First-principles data

At the r2SCAN+rVV10 level, a neutral nickel-on-palladium antisite defect in PdNi₂InSb [P3m1] (30-atom simulation cell, with respect to the elemental phases) shows an energy of formation of 0.74 eV.

At the PET-OMat-S (machine-learned potential) level, RhNi₄ [I4/m] shows a Voigt–Reuss–Hill shear modulus of 93.20 GPa, a polycrystalline Young's modulus (Hill) of 242.7 GPa, a C11 of 305.0 GPa, a C12 of 141.2 GPa, a C13 of 167.2 GPa and a C33 of 279.9 GPa.

According to PBEsol, a neutral nickel-on-gallium antisite defect in Fe₂IrCo₂NiGa₂ [P-4m2] (32-atom simulation cell, with respect to the elemental phases) has an energy of formation of 0.96 eV.

According to PBEsol, YBi₂ScO₆ [P1] has a volume per atom of 15.0 A^3/atom.

At the PBEsol level, yttrium-site silver in AlB2-type YB₂ [P6/mmm] (1/8 substitution) shows a density of states N(E) averaged over approximately EF ± 0.4 eV of 0.297 states/eV per atom.

At the rVV10 level, sulfur-site antimony in 1T-VS₂ (1/18 substitution) shows a unit-cell edge length a of 3.261 angstrom, a lattice constant c of 5.878 angstrom, a mean dopant–neighbour distance over the 3 closest atoms of 2.862 angstrom and a relative variation of the volume per atom of 2.195 %.

At the LDA level, lead-site indium (site 2 of 2) in MgPb₂SSe₂ [Imm2] (dopant: In, 25%) shows a calculated occupied-unoccupied gap of 0.000 eV.

According to PET-OMAD-S (machine-learned potential), Zr₃In₂Al [P4/mmm] has a volume per atom of 20.4 A^3/atom.

According to PBEsol, a thin film exposing the (110) face of MnFe₂Ge (thickness ≈ 8 Å, Ru substituted for the outermost Fe) (remark: doubtful) has a nearest-neighbor distance averaged over all atoms of 2.429 angstrom, a z_max − z_min of the atomic positions of 7.175 angstrom and a nearest-neighbour distance from a substitution site to the rest of the slab of 2.362 angstrom.

At the rVV10 level, a 2D form of NbNiTe₅ [Cmcm] (2 layers thick) shows a work function φ of 4.91 eV.

At the LDA+U level, FeHgO [C2/m] shows a calculated energy band gap of 0.00 eV.

At the HSE06 level, Zn2MnPN4 [Fmm2] shows a calculated widest gap in the density of states around EF of 1.298 eV, a calculated occupied-unoccupied gap of 1.131 eV and a maximum site-projected spin moment of 3.561 μB.

At the r²SCAN level, Pd₂Au₃CuSn₆ (110) [C2/m] (8.2 Å thin film) shows a surface energy per unit area of 0.87 J/m^2.

At the LDA level, CaMgAgGa (110) [F-43m] (9.8 Å thin film) (remark: doubtful: it includes the strain energy of another functional's geometry) shows a surface energy per unit area of 0.88 J/m^2.

According to HISS, the (001) surface of V10Mn [C2/m] (9.7 Å film) has a calculated energy band gap of 0.00 eV.

According to r2SCAN+D3(BJ)-ATM+SOC, 4Ha-TaSe₂ has a density of states N(E) averaged over approximately EF ± 0.4 eV of 0.605 states/eV per atom.